- ScSrS2 [No. 166]: r2SCAN ρ 3.749 g cm⁻³, average nearest-neighbor distance 2.733 Å, a-axis length 3.901 Å, c 19.83 Å, ⟨d⟩ from the Sr site to its 6 NNs 2.931 Å
- ordered AgCNSe0.5S0.5 [No. 6]: PBEsol ρ 3.414 g cm⁻³, average nearest-neighbor distance 1.557 Å, a-axis length 6.302 Å, lattice parameter b 4.281 Å, c 7.421 Å, lattice angle β of the conventional cell 113.1 deg
- HfY2N2S2 [No. 139]: PBEsol ρ 6.322 g cm⁻³, average nearest-neighbor distance 2.357 Å, a-axis length 4.121 Å, c 13.87 Å, ⟨d⟩ from the Y site to its 14 NNs 3.002 Å
- Al6NAs5 [No. 146]: HSE06 ρ 3.803 g cm⁻³, average nearest-neighbor distance 2.221 Å, a-axis length 6.644 Å, c 18.86 Å, ⟨d⟩ from the N site to its 4 NNs 1.982 Å
- CoNbSi [No. 74]: r2SCAN ρ 7.783 g cm⁻³, average nearest-neighbor distance 2.500 Å, a-axis length 4.810 Å, lattice parameter b 4.836 Å, c 6.601 Å, ⟨d⟩ from the Co site to its 6 NNs 2.384 Å
- SnHf3Se7Te [No. 156]: r2SCAN+rVV10 ρ 7.020 g cm⁻³, average nearest-neighbor distance 2.699 Å, a-axis length 3.794 Å, c 25.32 Å, ⟨d⟩ from the Sn site to its 6 NNs 2.801 Å
- CdTi2I4 [No. 12]: PBEsol ρ 5.263 g cm⁻³, average nearest-neighbor distance 2.884 Å, a-axis length 19.03 Å, lattice parameter b 3.638 Å, c 6.524 Å, lattice angle β of the conventional cell 90.88 deg
- copper cadmium tin sulfide [No. 25]: PBEsol ρ 4.834 g cm⁻³, average nearest-neighbor distance 2.320 Å, a-axis length 3.942 Å, lattice parameter b 7.818 Å, c 5.423 Å, ⟨d⟩ from the S site to its 4 NNs 2.391 Å; vs lab value: Cu2CdSnS4 (tetragonal, I-42m): density 4.77 g/cm³ (calculated from X-ray cell)